Simulation summary

| Formula | Case | Method | Remark | Result |
|---|---|---|---|---|
| the reaction Zn(C2H5)* + RhF6* → Zn(C2H5)F* + RhF5* on Rh(111) | - | harmonic transition-state theory on RPBE//rev-vdW-DF2 | the saddle is only one stage's, and another may be higher; DFT didn't follow the whole path | base-10 logarithm of the per-site forward rate constant in s⁻¹ at 200 °C and unit coverages 9.8; base-10 logarithm of the per-site forward rate constant in s⁻¹ at 300 °C and unit coverages 10.1; base-10 logarithm of the per-site forward rate constant in s⁻¹ at 400 °C and unit coverages 10.3 |
| CHCCHCHCHC* → CHCCH* + CHCHC* over the Si-terminated (011) facet of IrSi (b < a < c) | - | harmonic transition-state theory on r2SCAN+rVV10//rev-vdW-DF2 | the same calculation in rev-vdW-DF2 missed its lab check on barriers | lg(k_fwd/s⁻¹) at 200 °C -3.2; lg(k_fwd/s⁻¹) at 300 °C -0.3; lg(k_fwd/s⁻¹) at 400 °C 1.6; log₁₀(k_−1/s⁻¹), reverse step, per site with θ = 1 for each reacting adsorbate, T = 300 °C 1.9 |
| reaction Ru(EtCp)2* → Ru(cyclo[C(CHCH3)CHCHCHCH])(EtCp)* + H* on Ru(0001) precovered with 3.8 NH per nm² | A = 1.59 nm² | harmonic transition-state theory on RPBE//rev-vdW-DF2 | may be too fast, as any rise to the separated fragments isn't counted; the reactant is unbound in this method, so this means little | lg(k_fwd/s⁻¹) at 200 °C 5.3; lg(k_fwd/s⁻¹) at 300 °C 6.6; lg(k_fwd/s⁻¹) at 400 °C 7.5 |
| reaction MoCp(NH)* → Mo(NH)* + (Cp)* on Mo/N-terminated β-Mo2N(001) | - | harmonic transition-state theory on r2SCAN+rVV10//rev-vdW-DF2 | the same calculation in rev-vdW-DF2 missed its lab check on barriers; the saddle has no imaginary mode on a rigid slab; close to its periodic image, so may depend on the cell's size; a much lower path may exist; DFT didn't follow the whole path | lg(k_fwd/s⁻¹) at 200 °C -6.5; lg(k_fwd/s⁻¹) at 300 °C -3.2; lg(k_fwd/s⁻¹) at 400 °C -0.9 |
| the reaction SiFI* → SiI* + F* on Si-terminated C49-TiSi2(021) (axes a < c < b) | - | harmonic transition-state theory on optB88-vdW//rev-vdW-DF2 | the same calculation in rev-vdW-DF2 missed its lab check on barriers | lg(k_fwd/s⁻¹) at 200 °C 4.3; lg(k_fwd/s⁻¹) at 300 °C 5.8; lg(k_fwd/s⁻¹) at 400 °C 6.9; log₁₀(k_−1/s⁻¹), reverse step, per site with θ = 1 for each reacting adsorbate, T = 300 °C 4.3 |
| surface reaction SiFCH₃_ads → CH₃_ads + SiF_ads over Mo(110) | - | harmonic transition-state theory on RPBE//rev-vdW-DF2 | - | lg(k_fwd/s⁻¹) at 200 °C 9.1; lg(k_fwd/s⁻¹) at 300 °C 9.8; lg(k_fwd/s⁻¹) at 400 °C 10.3; log₁₀(k_−1/s⁻¹), reverse step, per site with θ = 1 for each reacting adsorbate, T = 300 °C 4.1 |
| the reaction CH3CO* → CH2CO* + H* on Ir(111) precovered with 15.5 Zn per nm² | 1.03 nm² cell | harmonic transition-state theory on RPBE//rev-vdW-DF2 | - | lg(k_fwd/s⁻¹) at 200 °C -6.4; lg(k_fwd/s⁻¹) at 300 °C -3.1; lg(k_fwd/s⁻¹) at 400 °C -0.8; log₁₀(k_−1/s⁻¹), reverse step, per site with θ = 1 for each reacting adsorbate, T = 300 °C 8.6 |
| splitting of SiH₃SiH* into SiH₃* and SiH* on the CoSi₂(111) surface with silicon as the outermost layer | - | harmonic transition-state theory on optB88-vdW//rev-vdW-DF2 | the same calculation in rev-vdW-DF2 missed its lab check on barriers; an earlier saddle may be higher | lg(k_fwd/s⁻¹) at 200 °C 6.2; lg(k_fwd/s⁻¹) at 300 °C 7.2; lg(k_fwd/s⁻¹) at 400 °C 7.9; log₁₀(k_−1/s⁻¹), reverse step, per site with θ = 1 for each reacting adsorbate, T = 300 °C 4.1 |
| elementary step HCN* → CN* + H* at the Al/Ni-terminated (110) surface of NiAl | - | harmonic transition-state theory on rev-vdW-DF2 | this method missed its lab check on barriers | lg(k_fwd/s⁻¹) at 200 °C 3.6; lg(k_fwd/s⁻¹) at 300 °C 5.3; lg(k_fwd/s⁻¹) at 400 °C 6.5; log₁₀(k_−1/s⁻¹), reverse step, per site with θ = 1 for each reacting adsorbate, T = 300 °C 3.8; base-10 logarithm of the reactive sticking coefficient at 300 °C -1.1 |
| CH₃CH(CH₂)CH₃ ligand detachment from Rh(CH₃CH(CH₂)CH₃)F₂* to give RhF₂* and CH₃CH(CH₂)CH₃* on the Al/Rh termination of RhAl(110) | - | harmonic transition-state theory on RPBE//rev-vdW-DF2 | no saddle, as the path falls straight to the products | lg(k_fwd/s⁻¹) at 200 °C -1.5; lg(k_fwd/s⁻¹) at 300 °C 0.9; lg(k_fwd/s⁻¹) at 400 °C 2.6; log₁₀(k_−1/s⁻¹), reverse step, per site with θ = 1 for each reacting adsorbate, T = 300 °C 4.8 |
| dissociation of Al(acac)Cl₂* into Al(acac)Cl* and Cl* on Al/Ir-terminated IrAl(110) | acac: acetylacetonate | harmonic transition-state theory on r2SCAN+rVV10//rev-vdW-DF2 | the same calculation in rev-vdW-DF2 missed its lab check on barriers | lg(k_fwd/s⁻¹) at 200 °C 8.9; lg(k_fwd/s⁻¹) at 300 °C 9.6; lg(k_fwd/s⁻¹) at 400 °C 10.0; log₁₀(k_−1/s⁻¹), reverse step, per site with θ = 1 for each reacting adsorbate, T = 300 °C 6.6; base-10 logarithm of the reactive sticking coefficient at 300 °C 0.0 |
| W–Cl bond scission of WCl* to W* + Cl* over the Si termination of tetragonal WSi₂(112) | - | harmonic transition-state theory on RPBE//rev-vdW-DF2 | - | lg(k_fwd/s⁻¹) at 200 °C -3.5; lg(k_fwd/s⁻¹) at 300 °C -0.7; lg(k_fwd/s⁻¹) at 400 °C 1.2; log₁₀(k_−1/s⁻¹), reverse step, per site with θ = 1 for each reacting adsorbate, T = 300 °C 8.2 |